Calculated properties

## hafnium vanadium carbide (HfV₂C₂) (Immm)
r2SCAN results
DOS within ~0.4 eV of E_F: 0.364 states/eV per atom

## Nb5Ni (Cmmm), +2% biaxial strain in the (001) plane
HSE06 results
DOS within ~0.2 eV of E_F: 0.748 states/eV per atom
strain energy: 13.10 meV atom⁻¹
mean biaxial stress (tension positive): 5.817 GPa